Task: estimate the r²SCAN+D4 result for C3NBr (P21/m, #11).
Answer: E_form 0.8 eV/atom

Q: What does DFT-PBE give for RbTe (P-62m, #189)?
A: The E_form is -0.8 eV/atom.

Task: estimate the r²SCAN+U result for Na2CoF6 (P21/c, #14).
Answer: E_form -2.4 eV/atom

Q: What does DFT-PBE give for EuBe3O4 (P-62c, #190)?
A: The E_form is -2.7 eV/atom.

Task: estimate the DFT-PBE result for NaVO2 (R-3m, #166).
Answer: E_form -2.1 eV/atom

Q: What does DFT-PBE give for ThUB8 (Cmmm, #65)?
A: The E_form is -0.6 eV/atom.

Task: estimate the DFT (r2SCAN) result for Nb2ReIr (Fm-3m).
Answer: E_form -0.3 eV/atom

Task: estimate the DFT (r2SCAN) result for HfVC (P4/nmm, #129).
Answer: E_form -0.7 eV/atom